Simulation summary

When Fe4Pt (#87) (magnetic ordering: 120° spiral) is calculated with AM05, the net spin moment is 0.0 μB/atom.